Computed values

CrRu11AlGe11 (01-12) (No. 143); r2SCAN; surface energy 1.9 J/m²
Zn3AsTe2 (110) (No. 36); r2SCAN; surface energy 0.4 J/m²